Formula; Space group; Functional; Result
NiZnAl4; I4/mcm; r²SCAN; E_f -0.2 eV/atom
Y₄Ti₃SnO₁₄ (yttrium titanium tin oxide); R3̄m; r2SCAN+U; computed direct band gap 3.68 eV
LiY₅Mo₂O₁₂ (lithium yttrium molybdenum oxide); Cm; r2SCAN+U; E_f(V_O) at the surface 4.00 eV
HfMoN (hafnium molybdenum nitride); P4/nmm; r²SCAN; "modulus of rigidity (G) 157 GPa; modulus of elasticity in tension 395 GPa"